Calculated properties

crystal	symmetry	system	functional	energy difference ΔE with respect to the unstrained lattice [meV/atom]	applied uniaxial stress (σ > 0 for tension) [GPa]
SiO2	P6222	+2% uniaxial strain along [0001]	DFT-r2SCAN	1.787	2.213